At the r2SCAN+rVV10 level, BaSnGePN₅ (space group P2₁2₁2₁) shows a total magnetic moment per atom of 0.00 Bohr magnetons per atom.